ZrPdSe2 in P2_1/c / r2SCAN with spin–orbit coupling / hole-band spin splitting 0.00 meV / linear spin-splitting coefficient for holes 0.00 eV Å / conduction-electron spin splitting 0.00 meV / conduction band spin splitting parameter αc 0.00 eV Å
RbC4N5 in P2_1/c / r2SCAN with spin–orbit coupling / hole-band spin splitting 0.00 meV / linear spin-splitting coefficient for holes 0.00 eV Å / conduction-electron spin splitting 0.00 meV / conduction band spin splitting parameter αc 0.00 eV Å
KSnBr3 in Cmcm / r2SCAN with spin–orbit coupling / hole-band spin splitting 0.00 meV / linear spin-splitting coefficient for holes 0.00 eV Å / conduction-electron spin splitting 0.00 meV / conduction band spin splitting parameter αc 0.00 eV Å
Al2Rb2P2O in C2/m / r2SCAN with spin–orbit coupling / hole-band spin splitting 0.00 meV / linear spin-splitting coefficient for holes 0.00 eV Å / conduction-electron spin splitting 0.00 meV / conduction band spin splitting parameter αc 0.00 eV Å
Li2YAcTe4 in P2/m / r2SCAN with spin–orbit coupling / hole-band spin splitting 0.00 meV / linear spin-splitting coefficient for holes 0.00 eV Å / conduction-electron spin splitting 0.00 meV / conduction band spin splitting parameter αc 0.00 eV Å
C4H2N5NaO in P21/c / r2SCAN with spin–orbit coupling / hole-band spin splitting 0.00 meV / linear spin-splitting coefficient for holes 0.00 eV Å / conduction-electron spin splitting 0.00 meV / conduction band spin splitting parameter αc 0.00 eV Å
V2Ba2O7 in C2/m / r2SCAN with spin–orbit coupling / hole-band spin splitting 0.00 meV / linear spin-splitting coefficient for holes 0.00 eV Å / conduction-electron spin splitting 0.00 meV / conduction band spin splitting parameter αc 0.00 eV Å
C5H11F3N2 in P-1 / r2SCAN with spin–orbit coupling / hole-band spin splitting 0.00 meV / linear spin-splitting coefficient for holes 0.00 eV Å / conduction-electron spin splitting 0.00 meV / conduction band spin splitting parameter αc 0.00 eV Å
Mg2B2O5 in P-1 / r2SCAN with spin–orbit coupling / hole-band spin splitting 0.00 meV / linear spin-splitting coefficient for holes 0.00 eV Å / conduction-electron spin splitting 0.00 meV / conduction band spin splitting parameter αc 0.00 eV Å
NaBaYB2O6 in R-3 / r2SCAN with spin–orbit coupling / hole-band spin splitting 0.00 meV / linear spin-splitting coefficient for holes 0.00 eV Å / conduction-electron spin splitting 0.00 meV / conduction band spin splitting parameter αc 0.00 eV Å
HfBaBr6 in C2/m / r2SCAN with spin–orbit coupling / hole-band spin splitting 0.00 meV / linear spin-splitting coefficient for holes 0.00 eV Å / conduction-electron spin splitting 0.00 meV / conduction band spin splitting parameter αc 0.00 eV Å
CaTl2RbCl5 in Immm / r2SCAN with spin–orbit coupling / hole-band spin splitting 0.00 meV / linear spin-splitting coefficient for holes 0.00 eV Å / conduction-electron spin splitting 0.00 meV / conduction band spin splitting parameter αc 0.00 eV Å
BaB2Se4 in I4/m / r2SCAN with spin–orbit coupling / hole-band spin splitting 0.00 meV / linear spin-splitting coefficient for holes 0.00 eV Å / conduction-electron spin splitting 0.00 meV / conduction band spin splitting parameter αc 0.00 eV Å
Ba2Te2O5 in Pm / r2SCAN with spin–orbit coupling / hole-band spin splitting 0.00 meV / linear spin-splitting coefficient for holes 0.10 eV Å / conduction-electron spin splitting 9 meV / conduction band spin splitting parameter αc 0.20 eV Å
CaTh(BO3)2 in R-3 / r2SCAN with spin–orbit coupling / hole-band spin splitting 0.00 meV / linear spin-splitting coefficient for holes 0.00 eV Å / conduction-electron spin splitting 0.00 meV / conduction band spin splitting parameter αc 0.00 eV Å
C5H9N3S in P-1 / r2SCAN with spin–orbit coupling / hole-band spin splitting 0.00 meV / linear spin-splitting coefficient for holes 0.00 eV Å / conduction-electron spin splitting 0.00 meV / conduction band spin splitting parameter αc 0.00 eV Å